Calculated properties

formula, space group, theory, remark, top zone-centre optical mode [cm^-1]
BaVOF4, Fdd2, r2SCAN+U, without LO-TO splitting, 1011
C8H11FeO5, P2_1/m, r2SCAN+rVV10, without LO-TO splitting, 3776
Ba6Ca2Ru3TaO18, P3m1, DFT-r2SCAN, has imaginary modes; without LO-TO splitting, 846
K2YbMgBi2, P-4m2, r2SCAN+rVV10, without LO-TO splitting, 194
MgCr2SnSe6, R3, DFT-r2SCAN, without LO-TO splitting, 268
Zr3Al2, P4_2/mnm, DFT-r2SCAN, without LO-TO splitting, 393
La2YSbO7, Imma, DFT-r2SCAN, without LO-TO splitting, 739
MnHfO3, R-3, r2SCAN+U, without LO-TO splitting, 656
Mn3In2Cl8, C2/m, r2SCAN+U+rVV10, without LO-TO splitting, 248
La2MoO6, I4_1/acd, DFT-r2SCAN, without LO-TO splitting, 916
Ca3ZnMnO6, R-3c, r2SCAN+U, without LO-TO splitting, 667
YSb3O9, Cmcm, DFT-r2SCAN, without LO-TO splitting, 929
TaO2I, Cmcm, r2SCAN+rVV10, without LO-TO splitting, 799
In2V2O7, Cm, r2SCAN+U, without LO-TO splitting, 791
SrMnF4, I4_1/a, r2SCAN+U, without LO-TO splitting, 420
Ba2GeS4, P2_1/m, r2SCAN+rVV10, without LO-TO splitting, 410
Mg2Cr3VS8, R-3m, DFT-r2SCAN, without LO-TO splitting, 383
Ba3CuSb2O9, C2/m, DFT-r2SCAN, has imaginary modes; without LO-TO splitting, 706
CaSnS2, P2_1/m, r2SCAN+rVV10, without LO-TO splitting, 294
erbium oxysulfide (Er2O2S), P-3m1, DFT-r2SCAN, without LO-TO splitting, 488
K3Pb2Cl8, P-1, r2SCAN+rVV10, without LO-TO splitting, 209
SrBiO(BO3), P2_1/c, DFT-r2SCAN, without LO-TO splitting, 1287
manganese dihydrogen diphosphate (MnH2P2O7), C2/c, r2SCAN+U, without LO-TO splitting, 2869
Ba2ZnSi2O7, C2/c, DFT-r2SCAN, without LO-TO splitting, 984